* stannite Cu<sub>2</sub>CdGeSe<sub>4</sub>, (100) slab, 11.5-Å-thick slab: DFT (PBEsol) E<sub>surf</sub> 0.68 J/m²
* ordered Ge<sub>0.5</sub>Si<sub>0.5</sub>O<sub>2</sub> [No. 7], (010) slab, 15.3-Å-thick slab: DFT (PBEsol) conduction band minimum below the vacuum level 5.10 eV
* Ag<sub>2</sub>CuSn [No. 25], point defect Ga<sub>Sn</sub> (site 1 of 2), doped with 12.5% gallium: DFT (PBE) density of states N(E) averaged over approximately E<sub>F</sub> ± 0.4 eV 0.277 states/eV per atom
* WSiC<sub>2</sub> [No. 160], (11-20) slab, 6.2-Å-thick slab: DFT (PBEsol) E<sub>surf</sub> 2.21 J/m²